Simulation summary

Task: estimate the DFT (r2SCAN) result for BH6InK2 in #14.
Answer: mass density 2.07 g/cm^3, decomposition energy ΔE_d (compound minus competing phases) 29 meV atom⁻¹ and energy of cohesion 2.77 eV atom⁻¹

Task: estimate the DFT (PBE) result for lead aluminum iodide (Pb2Al3I13) in #155.
Answer: mass density 2.34 g/cm^3, decomposition energy ΔE_d (compound minus competing phases) -7 meV atom⁻¹ and energy of cohesion 2.53 eV atom⁻¹

Task: estimate the DFT (PBE) result for F3HLi2 in #187.
Answer: mass density 2.32 g/cm^3, decomposition energy ΔE_d (compound minus competing phases) 24 meV atom⁻¹ and energy of cohesion 4.00 eV atom⁻¹

Task: estimate the r²SCAN+rVV10 result for rubidium indium bromide (RbInBr2) in #166.
Answer: mass density 3.95 g/cm^3, decomposition energy ΔE_d (compound minus competing phases) 61 meV atom⁻¹ and energy of cohesion 2.92 eV atom⁻¹

Task: estimate the DFT (r2SCAN) result for Ar4CsKTe in R3m.
Answer: mass density 2.20 g/cm^3, decomposition energy ΔE_d (compound minus competing phases) 78 meV atom⁻¹ and energy of cohesion 1.02 eV atom⁻¹

Q: What does DFT (PBE) give for potassium lithium iridium oxide (K2LiIrO6) in #225?
A: The mass density is 4.61 g/cm^3, the decomposition energy ΔE_d (compound minus competing phases) is 31 meV atom⁻¹ and the energy of cohesion is 4.01 eV atom⁻¹.

Task: estimate the hybrid DFT (HSE06) result for MgTe in Pm-3m.
Answer: mass density 5.00 g/cm^3 and decomposition energy ΔE_d (compound minus competing phases) 638 meV atom⁻¹
Experimentally, MgTe (wurtzite, P63mc) has a density of 3.85 g/cm³.

Task: estimate the DFT (r2SCAN) result for CmF3 in P63/mmc.
Answer: mass density 9.80 g/cm^3, decomposition energy ΔE_d (compound minus competing phases) 34 meV atom⁻¹ and energy of cohesion 5.84 eV atom⁻¹